clean Ir(111) surface, recoil ejection of Ir from the surface, 12.25 eV recoil of the topmost Ir atom (9 Ir-Ir bonds to the surface) at 25° to the outward normal, random open azimuth, 0.76 nm² supercell, 0 K, one trajectory
functional: r²SCAN molecular dynamics
spin moment inside the atomic spheres of the iridium at 18.33 fs: 0.00 Bohr magnetons
spin moment inside the atomic spheres of the iridium at 34.98 fs: 1.04 Bohr magnetons
spin moment inside the atomic spheres of the iridium at 52.63 fs: 1.41 Bohr magnetons
spin moment inside the atomic spheres of the iridium at 71.57 fs: 1.69 Bohr magnetons
spin moment inside the atomic spheres of the iridium at 95.93 fs: 1.98 Bohr magnetons
spin moment inside the atomic spheres of the iridium at 123.13 fs: 2.16 Bohr magnetons